First-principles data

We ran r²SCAN on tetragonal Hf3Fe2Ru (space group P4/mmm) and found that its permittivity at 633 nm (ε1) is 9.3 and its permittivity at 633 nm (ε2) is 19.
When orthorhombic ZrAg3 (space group Pmmn) is calculated with r²SCAN, the permittivity at 633 nm (ε1) is -1.5 and the permittivity at 633 nm (ε2) is 19.
We ran r²SCAN on tetragonal CaCoNiB2 (space group I-4m2) and found that its permittivity at 633 nm (ε1) is -1.4 and its permittivity at 633 nm (ε2) is 14.
When Y3InO (space group P4/nmm) is calculated with r²SCAN, the permittivity at 633 nm (ε1) is -2.6 and the permittivity at 633 nm (ε2) is 17.
When orthorhombic Y5ScIr6 (space group Cmmm) is calculated with r²SCAN, the permittivity at 633 nm (ε1) is -9.5 and the permittivity at 633 nm (ε2) is 10.
When Y4PdAl (space group F-43m) is calculated with r²SCAN, the permittivity at 633 nm (ε1) is -2.7 and the permittivity at 633 nm (ε2) is 19.
When tetragonal NiGa5 (space group I4/mcm) is calculated with r²SCAN, the permittivity at 633 nm (ε1) is -14 and the permittivity at 633 nm (ε2) is 54.
When rhombohedral Ba2Mg2Zn15 (space group R-3m) is calculated with r²SCAN, the permittivity at 633 nm (ε1) is -21 and the permittivity at 633 nm (ε2) is 30.
We ran r²SCAN on monoclinic AuSe (space group C2/c) and found that its permittivity at 633 nm (ε1) is 4.1 and its permittivity at 633 nm (ε2) is 8.0.
We ran r²SCAN+rVV10 on Na3PtSb2 (space group Immm) and found that its permittivity at 633 nm (ε1) is 10 and its permittivity at 633 nm (ε2) is 9.0.
We ran r²SCAN on Zr2AgGa2 (space group C2/m) and found that its permittivity at 633 nm (ε1) is 0.36 and its permittivity at 633 nm (ε2) is 16.
We ran r²SCAN on Mg3AgAu5 (space group P63/mcm) and found that its permittivity at 633 nm (ε1) is -20 and its permittivity at 633 nm (ε2) is 9.6.
We ran r²SCAN on hexagonal LaPtSi (space group P-6m2) and found that its permittivity at 633 nm (ε1) is -6.4 and its permittivity at 633 nm (ε2) is 15.
When orthorhombic Pd8In2Al (space group Immm) is calculated with r²SCAN, the permittivity at 633 nm (ε1) is -9.3 and the permittivity at 633 nm (ε2) is 16.
When tetragonal Ni9SnSi2 (space group P4/mmm) is calculated with r²SCAN, the permittivity at 633 nm (ε1) is -15 and the permittivity at 633 nm (ε2) is 27.
We ran r²SCAN+rVV10 on Mg2SnBi (space group P1) and found that its permittivity at 633 nm (ε1) is 12 and its permittivity at 633 nm (ε2) is 20.